First-principles data

tetragonal CoIn2 [I4/mcm]
functional: HSE06
remark: doubtful
bulk modulus: 103 GPa

monoclinic LuNbO4 [P2/c]
functional: PBEsol
average high-frequency dielectric constant: 5.134
isotropically averaged refractive index n(λ → ∞): 2.266

tetragonal NbO [P4/nmm]
functional: PBEsol
min. optical phonon freq. at Γ (imag. as negative): -211.3 cm-1

orthorhombic TiCo2Pt [Cmmm]
functional: AM05
total magnetic moment per atom: 0.4 Bohr magnetons per atom

cubic Ir4Sn7Pb [P-43m]
functional: PET-MAD-S 1.6 (machine-learned potential)
bulk modulus: 105 GPa

monoclinic Ni2BiPTe2 [Pm]
functional: r2SCAN+rVV10
volume: 22 Å³/atom

rhombohedral PdNiO2 [R-3m], ε_biax = +0.5% in the (0001) plane
functional: r2SCAN
a: 2.873 Å
c-axis lattice parameter: 17.86 Å
calculated density: 7.692 g/cm³
nearest-neighbor distance averaged over all atoms: 1.944 Å
min. Ni–1NN distance: 1.925 Å
d_max from Ni to its first coordination shell: 1.925 Å

cubic Ti3Si [Pm-3m]
functional: LDA
volume: 15 Å³/atom

rhombohedral LaAgZn2 [R-3m]
functional: HSE06
calculated bandgap: 0.0 eV

Mo3Pb [Pm-3n]
functional: SG4
D(E) averaged from about 0.2 eV below to about 0.2 eV above E_F: 0.640 states/eV per atom

tetragonal Hf2Pt2AlSb [I-42d]
functional: revPBE0
calculated E_g^dir: 2.007 eV

hexagonal BaRuTe [P-6m2]
functional: LDA (VWN)
remark: doubtful
mean Fermi speed: 2.818 10⁵ m/s